First-principles data

Task: estimate the vdW-DF-C09 result for the (010) surface plane of yttrium tungsten nitride YWN₃ (space group No. 40) (film thickness 14.5 Å).
Answer: ionization potential (IP) 4.67 eV

Q: What does DFT-r2SCAN give for the (112̄0) surface plane of magnesium lead tin sulfide MgPbSnS₃ (space group No. 156) (film thickness 4.0 Å)?
A: The ionization potential (IP) is 5.27 eV.

Task: estimate the DFT-PBEsol result for the (110) surface of VN (space group I41md) (7.5 Å film).
Answer: ionization potential (IP) 3.21 eV

Task: estimate the DFT-PBEsol result for a (112̄0) thin film of AlSrSiH (approximately 8 Å thick, with Cl on the outermost H sites).
Answer: ionization potential (IP) 4.39 eV

Task: estimate the vdW-DF-cx result for an atomically thin sheet of AlGeTe₃ (space group No. 162) (1 ML).
Answer: ionization potential (IP) 5.36 eV

Task: estimate the DFT (LDA) result for the (010) surface plane of silver chromium gallium fluoride Ag₂CrGaF₈ (space group No. 65) (film thickness 7.6 Å).
Answer: ionization potential (IP) 6.58 eV

Task: estimate the PBEsol+SOC result for the (010) surface plane of sodium holmium chloride Na₃HoCl₆ (space group No. 14) (film thickness 7.2 Å).
Answer: ionization potential (IP) 6.39 eV

Task: estimate the DFT-r2SCAN result for the (100) surface plane of sodium copper zirconium telluride NaCuZrTe₃ (space group No. 62) (film thickness 14.7 Å).
Answer: ionization potential (IP) 3.64 eV

Q: What does TM give for a sheet of Zr2Sn3S7Se3 (space group Cm) (2 layers)?
A: The ionization potential (IP) is 6.27 eV.

Q: What does DFT-r2SCAN give for the (100) surface plane of yttrium scandium indium nitride YScInN₃ (space group No. 129) (film thickness 8.3 Å)?
A: The ionization potential (IP) is 3.66 eV.

Task: estimate the r2SCAN+D3(BJ) result for the (11-20) surface of Cd3HgS2Te2 (space group P3m1) (10.9 Å film).
Answer: ionization potential (IP) 5.44 eV

Q: What does rVV10 give for a sheet of Hf2ZrS2Se4 (space group C2/m) (1 layer)?
A: The ionization potential (IP) is 5.87 eV.